DFT results

A neutral Ca-site vacancy (site 2 of 2) in AgYCa2Se4 in P2/m, #10 (32 atoms/cell) was studied in r2SCAN (remark: doubtful), where its calculated widest gap near the Fermi level equals 0.964 eV and its calculated gap between filled and empty levels equals 0.000 eV.
TiSr4Ba2O8 in I4/mmm, #139 was studied in rigid-ion Morse (force field), where its volume equals 18.4 Å³/atom.
Within r2SCAN, a Tl-on-Ga substitution in Al3GaIn2As6 in P1, #1 (1 out of 4) is found to have a substitution energy of 1.06 eV.
Within HSE06, a (11-20)-oriented Cu2NiCo3 surface in P-6m2, #187 (4.9 Å thick) (remark: doubtful: it includes the strain energy of another functional's geometry) is found to have a surface energy of 1.49 J/m2.
A neutral Cd-site vacancy in Sn2CdTe3 in I4/mmm, #139 (30 atoms/cell) was studied in PBEsol, where its density of states within about 0.4 eV of the Fermi level equals 0.296 states/eV per atom.
Ag2Pt5Mg in I4/mmm, #139 was studied in PET-MAD-S 1.6 (machine-learned potential), where its elastic constant C44 equals 69.22 GPa, its Poisson's ratio (Hill average) equals 0.352, its longitudinal speed of sound in a polycrystal equals 3.736 km/s, its transverse speed of sound in a polycrystal equals 1.784 km/s and its elastic Debye temperature equals 238.2 K.
Within LDA, a (11-20)-oriented BiSnCuAu surface in P3m1, #156 (6.5 Å thick) is found to have a work function of 4.71 eV.
a (010)-oriented Cd2BeSeTe2 surface in Imm2, #44 (8.5 Å thick) was studied in r2SCAN+D3(BJ), where its calculated band gap equals 1.65 eV.